DFT results

| Crystal | Space group | Theory | Incompressibility [GPa] |
|---|---|---|---|
| Cu₂CdGeS₃Se | Cm | GGA-PBEsol | 76 |